Simulation summary

vdW-DF2 gives trigonal Ca<sub>2</sub>SF<sub>2</sub> (space group P-3m1, No. 164) (+3% shear strain between [0001] and [1-100]) a computed band gap of 3.24 eV.